Q: What does r2SCAN+rVV10 give for orthorhombic MgSiN2 (010) on cubic C (110)?
A: The work of separation is 1.97 J/m² and the dipole-induced potential shift at the interface is -1.25 eV.

Task: estimate the r2SCAN with HSE06 band edges result for W on Ta's site in MgTa2O6 (P42/mnm).
Answer: ε(-2/-3) − E_v 4.38 eV and E_c − ε(-2/-3) 0.03 eV

Q: What does r2SCAN with HSE06 band edges give for In on Hf's site in HfO2 (Pca21) (in the growth that favours it most) (remark: further charges may be stable)?
A: The defect formation energy with E_F halfway between the VBM and CBM is -0.23 eV.

Q: What does r²SCAN give for orthorhombic Au2Pt2Ba5 (Cmce)?
A: The Pt-site V_zz is -15.7 ×10²¹ V/m², the (V_xx − V_yy)/V_zz at the Pt site is 0.32, the Au-site V_zz is -7.52 ×10²¹ V/m², the (V_xx − V_yy)/V_zz at the Au site is 0.27, the Au quadrupolar coupling constant C_Q (absolute value) is 99.4 MHz and the highest Au NQR frequency is 50.3 MHz.

Task: estimate the r²SCAN result for hexagonal Mn2Tb3C6 (P63/m).
Answer: spin-wave stiffness coefficient 901 meV Å² and exchange constant A 7.4 pJ/m

Q: What does r2SCAN + SOC give for rhombohedral Ni9MnVNb (R3m)?
A: The orbital contribution to the Mn magnetic moment with spins oriented along the c axis is 0.015 μ_B and the m_L(Mn) with spins along the a direction is 0.014 μ_B.

Q: What does r²SCAN give for orthorhombic CaO3 (Aea2) (at T = 300 K)?
A: The κ_lat is 3.8 W/mK, the lattice thermal conductivity κ_l in the absence of isotopic disorder is 3.9 W/mK, the phonon thermal conductivity κ_ph in grains of size 100 nm is 3.2 W/mK, the thermal diffusivity of the lattice is 1.5 mm²/s and the anharmonic linewidth/frequency (heat-capacity-weighted, %) is 3.2.

Q: What does HSE06 give for P substituting for Si in orthorhombic Cu2SiSeS2 (Imm2)?
A: The ε(+1/0) − E_v is 0.35 eV, the E_c − ε(+1/0) is 0.92 eV, the ε(0/-1) − E_v is 0.79 eV and the E_c − ε(0/-1) is 0.47 eV.

Q: What does r²SCAN give for orthorhombic IrNi4Mn (Cmmm)?
A: The (V_xx − V_yy)/V_zz at the Mn site is 0.12, the Ir-site V_zz is -7.39 ×10²¹ V/m² and the (V_xx − V_yy)/V_zz at the Ir site is 0.48.

Task: estimate the r2SCAN+rVV10 result for triclinic HgPb2CsBr8 (P-1).
Answer: Hg-site V_zz -32.6 ×10²¹ V/m², (V_xx − V_yy)/V_zz at the Hg site 0.37, Hg quadrupolar coupling constant C_Q (absolute value) 305 MHz and highest Hg NQR frequency 156 MHz

Task: estimate the r²SCAN result for the 197Au Mössbauer resonance in monoclinic Au2Ca3Ge4 (C2/m).
Answer: ΔE_Q(Au) 3.39 mm/s, Au-site V_zz 32.0 ×10²¹ V/m² and (V_xx − V_yy)/V_zz at the Au site 0.06

Q: What does r2SCAN + SOC give for monoclinic PtRh6Ni2 (C2/m)?
A: The Pt orbital moment for magnetization along [0.74 0 1] is 0.032 μ_B, the Ni orbital moment for magnetization along the b axis is 0.047 μ_B and the Pt orbital moment for magnetization along the b axis is 0.057 μ_B.

Q: What does r2SCAN+U give for EuAg2Te2 (P-3m1)?
A: The Curie–Weiss θ is 3.4 K.

Q: What does r²SCAN give for monoclinic SrSO4 (strontium sulfate) (P21/c) (at T = 600 K)?
A: The percentage share of four-phonon interactions in the scattering of heat-conducting phonons is 18 and the wave-like tunneling share of κ_L in percent is 37.

Q: What does r2SCAN+rVV10 give for orthorhombic HgCuCs2Br5 (Cmc21)?
A: The Hg-site V_zz is -19.9 ×10²¹ V/m² and the (V_xx − V_yy)/V_zz at the Hg site is 0.43.

Q: What does G₀W₀@PBE give for kesterite-type CZTS (based on the r2SCAN crystal structure)?
A: The calculated E_gap is 1.00 eV.